First-principles data

the gas-phase silylation Ti(CH3)Cl3 + SiH2Cl2 → Ti(SiHCl2)Cl3 + CH4 by ωB97M-V//ωB97X-D3(BJ) (remark: not checked against measurements) => enthalpy of activation at 298 K (singlet pathway, from separated reactants) 116.1 kJ/mol